Crystal; Symmetry; System; Method; Remark; Workfunction [eV]
(110) TiNbMnRu surface; F-43m, no. 216; 8.6 Å thick layer; HISS; doubtful: a missing or small moment may come from starting with too little spin, or none; 4.61
Hf3AuCu2Zn3; P-62m; (10-10) surface, 6.0 Å film; BEEF-vdW; -; 4.01
V2Mo2Al3; R-3m; (0001) surface, 12.3 Å film; PBEsol; -; 4.34
Ag4Al; I4/m; (100) surface, 9.5 Å film; TASK; -; 3.45
(100) Mg4AgCu surface; I422, no. 97; 9.7 Å thick layer; r2SCAN+rVV10; -; 3.59
(100) FeIr2 surface; C2/m, no. 12; 18.6 Å thick layer; PBEsol; not the ground state; 5.21
(101) V4CrIr5 surface; P4/mmm, no. 123; 10.7 Å thick layer; PBEsol; -; 4.51
(100) CoGaGe surface; P4/nmm, no. 129; 7.8 Å thick layer; PBEsol; -; 4.83
(100) orthorhombic iron(II) disulfide surface; -; 4.4 Å thick layer; r2SCAN; -; 4.75
(100) MnFeS3 surface; P21/m, no. 11; 11.1 Å thick layer; r2SCAN; doubtful: the cell isn't fully relaxed; 5.58
Sc2Hf3N4; P-3m1; (10-10) surface, 11.0 Å film; PBEsol; -; 3.69
NiAu2; -; (001)-oriented slab, thickness of about 13 Å, with substitution of the outermost Au by Ag; PBEsol; -; 4.27
(100) NpRh2Ge2 surface; I4/mmm, no. 139; 6.1 Å thick layer; PBEsol; -; 4.08
(100) Ta4WC5 surface; C2/m, no. 12; 18.0 Å thick layer; vdW-DF3-opt2; -; 4.59
(0001) Ru6Pt surface; R-3m, no. 166; 15.4 Å thick layer; r2SCAN+SOC; -; 5.07
Ta6Ru5Rh; -; (100) film, about 12 Å thick ({110} on the underlying tetragonal axes), with Fe for the outermost Ru; PBEsol; -; 4.38
(0001) Ba3RuN3 surface; P63/m, no. 176; 5.5 Å thick layer; LDA; -; 1.28
(100) TiIr2 surface; Cmmm, no. 65; 7.7 Å thick layer; HSE06; -; 4.77
(100) Nb5Pd2 surface; I4/mmm, no. 139; 6.6 Å thick layer; HSE06; -; 3.68
(110) CaSc4Pd5 surface; P4/mmm, no. 123; 9.4 Å thick layer; PBEsol; -; 3.47
(110) Rh2ZnGe surface; Fm-3m, no. 225; 8.4 Å thick layer; HSE12s; -; 4.79
(110) ScAuCuGa surface; F-43m, no. 216; 8.9 Å thick layer; r2SCAN+SOC; -; 4.06
(110) Nb4W3Mo4 surface; C2/m, no. 12; 8.9 Å thick layer; r2SCAN; -; 4.24
ZrPtSi; P63mc; (10-10) surface, 10.9 Å film; PBEsol; doubtful: the cells may differ in a second way, such as a distortion that only some of them made, so their differences needn't come from the stated change; 4.69
MgSc3Ni2; P4/mmm; (110) surface, 4.4 Å film; PBEsol; -; 3.28
NbSn2S6; -; sheet; r2SCAN+D3(BJ)-ATM; -; 6.12
(001) MgPd2Ag6 surface; C2/m, no. 12; 6.0 Å thick layer; PBEsol; doubtful; 4.49
(110) Sc4RhGa3 surface; P4/mmm, no. 123; 11.6 Å thick layer; r2SCAN+SOC; -; 3.99
(010) ScAsTe surface; Pnma, no. 62; 5.8 Å thick layer; r2SCAN; -; 4.69
TlFeS2; C2/m; (100) surface, 10.1 Å film; r2SCAN+rVV10; "not the ground state; doubtful: this method may have relaxed the cell to another structure than the given one"; 4.17
(11-20) Mg2YPd4Al surface; R-3m, no. 166; 6.8 Å thick layer; r2SCAN+D3(BJ); -; 3.86
(001) LuPtAl surface; Pnma, no. 62; 11.5 Å thick layer; HSE06; -; 3.41